{"compound": "orthorhombic Y6Ag5Au", "space_group": "#65", "system": "(010) surface plane, top layer Ag, then Y2Ag", "method": "DFT-r2SCAN", "outer atoms move out from slab middle (Ag) [Å]": -0.22}
{"compound": "Cu2ZnSiTeS3", "space_group": "Cm", "system": "Cu vacancy, in the growth that favours it most", "method": "r2SCAN with HSE06 band edges", "formation energy with Fermi level at valence band top (charge 0) [eV]": 0.71, "formation energy with Fermi level at valence band top (charge -1) [eV]": 0.82}
{"compound": "aluminum nitride (AlN)", "system": "nickel in an interstitial position (Ni_{i})", "method": "r2SCAN with HSE06 band edges", "zero phonon line (electron capture at charge +1) [eV]": 2.88, "relaxation energy (electron capture at charge +1) [eV]": 0.82, "mean phonon energy (electron capture at charge +1) [meV]": 74, "lower bound on the Huang Rhys factor (electron capture at charge +1)": 11.1, "classical barrier to nonradiative capture (electron capture at charge +1) [eV]": 1.29, "emission peak if radiative (electron capture at charge +1) [eV]": 2.06}
{"compound": "Zr2ON2", "space_group": "P1", "system": "N and O on each other's sites, charge: 0", "method": "DFT-r2SCAN", "energy to exchange two nearby atoms [eV]": -0.13}
{"compound": "monoclinic Zn4O(AsO4)2", "space_group": "#14", "system": "zinc on the arsenic site (Zn_{As}), at (0.34, 0.5, 0.73) on a 4e lattice site", "method": "r2SCAN with HSE06 band edges", "transition level above valence band (+2/+1) [eV]": 0.37, "transition level below conduction band (+2/+1) [eV]": 3.43, "transition level above valence band (+1/0) [eV]": 0.60, "transition level below conduction band (+1/0) [eV]": 3.20, "transition level above valence band (-2/-3) [eV]": 2.15, "transition level below conduction band (-2/-3) [eV]": 1.65}
{"compound": "tetragonal CaCu2O4", "space_group": "#88", "system": "fluorine replacing oxygen (F_{O})", "method": "r2SCAN with HSE06 band edges", "unpaired electrons (charge +1)": 0.00, "unpaired electrons (charge 0)": 1, "unpaired electrons (charge -1)": 2}
{"compound": "orthorhombic scandium monogermanide (ScGe)", "space_group": "#63", "system": "(010) surface plane, top layer Sc, then Ge", "method": "DFT-r2SCAN", "tensile surface stress averaged over directions [N/m]": 0.8}
{"compound": "orthorhombic CsCuS4", "space_group": "#19", "system": "arsenic replacing sulfur (As_{S}), crystallographic site 4a located at 0.15, 0.36, 0.85", "method": "r2SCAN+rVV10 with HSE06 band edges", "zero phonon line (hole capture at charge -1) [eV]": 1.48, "relaxation energy (hole capture at charge -1) [eV]": 0.28, "mean phonon energy (hole capture at charge -1) [meV]": 22, "lower bound on the Huang Rhys factor (hole capture at charge -1)": 12.8, "classical barrier to nonradiative capture (hole capture at charge -1) [eV]": 1.28, "emission peak if radiative (hole capture at charge -1) [eV]": 1.20}
{"compound": "Ca2Pt3O8", "space_group": "R-3m", "system": "Y on Ca's site", "method": "DFT-HSE06", "remark": "further charges may be stable", "transition level above valence band (+1/0) [eV]": 2.04, "transition level below conduction band (+1/0) [eV]": 0.87}
{"compound": "trigonal ordered Mg0.125Cd0.875O", "space_group": "#156", "system": "magnesium interstitial (Mg_{i})", "method": "r2SCAN with HSE06 band edges", "remark": "further charges may be stable", "transition level above valence band (+2/+1) [eV]": 1.38, "transition level below conduction band (+2/+1) [eV]": 0.08, "transition level above valence band (+1/0) [eV]": 1.44, "transition level below conduction band (+1/0) [eV]": 0.02}
{"compound": "InVO4", "space_group": "Cmcm", "system": "interstitial V", "method": "r2SCAN with HSE06 band edges", "transition level above valence band (+5/+4) [eV]": 0.93, "transition level below conduction band (+5/+4) [eV]": 3.78, "transition level above valence band (+4/+2) [eV]": 2.12, "transition level below conduction band (+4/+2) [eV]": 2.59, "transition level above valence band (+2/+1) [eV]": 2.56, "transition level below conduction band (+2/+1) [eV]": 2.15}
{"compound": "2H-tungsten diselenide", "system": "molybdenum in an interstitial position (Mo_{i})", "method": "r2SCAN+rVV10 with HSE06 band edges", "remark": "further charges may be stable", "transition level above valence band (+2/+1) [eV]": 0.80, "transition level below conduction band (+2/+1) [eV]": 0.70, "transition level above valence band (0/-1) [eV]": 1.19, "transition level below conduction band (0/-1) [eV]": 0.31}
{"compound": "orthorhombic La2NiO3F2", "space_group": "#66", "method": "r2SCAN+U", "energy above hull [meV/atom]": 108, "density [g/cm³]": 6.59}
{"compound": "orthorhombic Cu2HgSnSe4", "space_group": "#31", "system": "(100) surface plane, top layer half a layer of Cu2Se2, then HgSnSe2, Cu2Se2 and HgSnSe2", "method": "r2SCAN+rVV10", "outer atoms move out from slab middle (Se) [Å]": 0.24, "outer atoms move out from slab middle (Cu) [Å]": -0.87}
{"compound": "rhombohedral AgRuF6", "space_group": "#148", "system": "(10-14) surface plane, top layer F, then F", "method": "DFT-r2SCAN", "outer atoms move out from slab middle (F) [Å]": 0.05}
{"compound": "tetragonal Ag2CdSiTe4", "space_group": "#121", "system": "tellurium on the silicon site (Te_{Si})", "method": "r2SCAN+rVV10 with HSE06 band edges", "zero phonon line (electron capture at charge +1) [eV]": 0.96, "relaxation energy (electron capture at charge +1) [eV]": 0.11, "emission peak if radiative (electron capture at charge +1) [eV]": 0.85, "emission width at 300 K (electron capture at charge +1) [eV]": 0.18}